amorphous InGaZnO4 (a-InGaZnO4), In atom (neighbours O at 2.02, 2.08, 2.13, 2.25 and 2.30 Å; nearest metal Zn at 2.98 Å; 5.04 Å from the defect) at an O vacancy (charge +1; the missing O was bonded to 1 In, 1 Ga and 1 Zn; nearest metals Ga at 1.9 Å, Zn at 2.3 Å, In at 2.5 Å, Zn at 3.2 Å and In at 3.4 Å)
functional: LAK on r2SCAN geometries
remark: not checked against measurements; a learned potential made the glass; it may ionize in a larger cell; the isotropic part lacks core polarization; this form is never the stable one in HSE06
isotropic hyperfine parameter a for In-115: 234 MHz
A_min(¹¹⁵In) (hyperfine principal value of smallest magnitude): 229 MHz
intermediate-magnitude principal value of the ¹¹⁵In hyperfine tensor: 229 MHz
largest-magnitude principal value of the ¹¹⁵In hyperfine tensor: 243 MHz

amorphous In-Ga mixed oxide with a molar In-to-Ga ratio of 3:1, In atom (neighbours O at 2.10, 2.13, 2.14, 2.27, 2.28 and 2.29 Å; nearest metal In at 3.12 Å; 4.3 Å from the defect) at an O vacancy (charge +1; the missing O was bonded to 1 In and 2 Ga; nearest metals Ga at 1.7 Å, Ga at 2.2 Å, In at 2.2 Å, In at 3.2 Å and Ga at 3.2 Å)
functional: r²SCAN
remark: not checked against measurements; a learned potential made the glass; this method's Ga and In couplings were 30 to 70% too small in two measured radicals; the isotropic part lacks core polarization; this form is never the stable one in HSE06
isotropic hyperfine parameter a for In-115: 116 MHz
A_min(¹¹⁵In) (hyperfine principal value of smallest magnitude): 112 MHz
intermediate-magnitude principal value of the ¹¹⁵In hyperfine tensor: 112 MHz
largest-magnitude principal value of the ¹¹⁵In hyperfine tensor: 124 MHz